DFT results

Zr8Zn3CdO2 (space group P1) by DFT (r2SCAN) → average distance from Cd to the nearest atom 2.559 Å
ordered BaZn₀.₅Cd₀.₅OS (space group Cm) by DFT-PBEsol → average distance from Cd to the nearest atom 2.125 Å, average distance from Zn to the nearest atom 1.888 Å